Simulation summary

Within r²SCAN, the (101) surface of AgCuCdSnSe4 (space group I-4) is found to have a surface energy of 0.35 J/m2. Within r2SCAN+rVV10, the KMo3Te3 (12-30) surface (space group P63/m) is found to have a surface energy of 0.34 J/m2. Within r2SCAN+rVV10, the CaZrNi2As2 (10-14) surface (space group P63/mmc) (no spin) is found to have a surface energy of 1.42 J/m2. the anti-Th3P4-type Gd4Bi3 (310) surface was studied in r2SCAN+rVV10, where its surface energy equals 0.97 J/m2. the Hf4CuSi4 (11-2) surface (space group C2/m) was studied in r²SCAN, where its surface energy equals 1.82 J/m2. Within r2SCAN+rVV10, the Y3Cu3Sb4 (110) surface (space group I-43d) is found to have a surface energy of 1.29 J/m2. Within r²SCAN, the In2(CN2)3 (11-20) surface (space group R-3c) is found to have a surface energy of 0.59 J/m2. Within r²SCAN, the Ta11OsSi24 (110) surface (space group C2) is found to have a surface energy of 2.04 J/m2.